| compound | symmetry | system | observed | method | remark | result |
|---|---|---|---|---|---|---|
| Zr4N3 | R-3m | - | - | PBEsol | - | frequency of the lowest Γ-point optical mode (negative values denote imaginary frequencies) 65.24 cm⁻¹ |
| MgTa3B8 | P6/mmm | - | - | HSE06 | without LO-TO splitting | ω_max(Γ) 847 cm⁻¹ |
| monoclinic Ba4SrAu2S2O6 | C2/m | - | - | PBEsol | - | heat of formation -1.8 eV/atom |
| B2 PdCu | Pm-3m | - | a = 3.004 Å (CsCl type) | r2SCAN | - | a 2.984 Å; density ρ 10.63 g cm⁻³; mean nearest-neighbor separation 2.584 Å; mean nearest-neighbour (NN) distance of palladium for a coordination number of 8 2.584 Å |
| trigonal Sc2HfIr2 | P-3m1 | - | - | r2SCAN | - | ρ × λ parallel to the c axis 12.42 10⁻¹⁶ Ω m² |
| monoclinic KNa2POS3 | Cm | - | - | r2SCAN | doubtful | average electron effective mass 1.57 m₀ |
| triclinic Ga6AsP3Sb2 | P1 | - | - | r2SCAN | - | hole conductivity effective mass (directional harmonic mean) 0.149 m₀ |
| orthorhombic Cr3Co | Pmmm | - | - | r2SCAN | - | electronic DOS in a window of about ±0.2 eV centered on the Fermi energy 1.008 states/eV per atom; average band velocity magnitude at EF 3.308 10⁵ m/s |
| tetragonal La2Rh4NiPdB2 | I4/mmm | under uniaxial strain of +3% in the [001] direction | - | PBEsol | - | volume per atom 15 Å3/atom |
| trigonal MgSc2GeO6 | P-3m1 | - | - | LDA+SOC | - | volume per atom 11 Å3/atom |
| Mg2Y | I4/mmm | - | - | HSE06 | - | frequency of the lowest Γ-point optical mode (negative values denote imaginary frequencies) 157.5 cm⁻¹ |
| tetragonal CaHfPt2Al | I-4m2 | - | - | PET-OMAD-S (machine-learned potential) | - | Voigt–Reuss–Hill shear modulus 25.40 GPa; Hill Young's modulus EH 70.81 GPa; c11 122.3 GPa; c12 104.5 GPa; c13 92.63 GPa; c33 189.7 GPa |